Simulation summary

Compound	System	Theory	Result
initial complex of RhF₆ with AlH₃ on the gas-phase ligand-exchange pathway to RhHF₅ + AlH₂F	spin multiplicity 4	ωB97X-D3(BJ)	r(Rh–F) of the scissile bond 2.18 Å; MBO of the Rh–F bond that breaks in the reaction 0.28; r(Al–H) of the scissile bond 1.79 Å; MBO of the Al–H bond that breaks in the reaction 0.53; Rh–H distance (bond formed in the reaction) 4.14 Å; MBO(Rh–H) for the bond formed during the reaction 0.00
bimolecular gas-phase abstraction step CH₃ + RhF₆ → CH₃F + RhF₅	-	ωB97X-D3(BJ)	R_Rh–F (reacting bond in reactant 1) 1.81 Å; MBO(Rh–F) for the reacting bond in the first reactant 0.90; q(Rh) (Hirshfeld, reactant 1) 1.05 e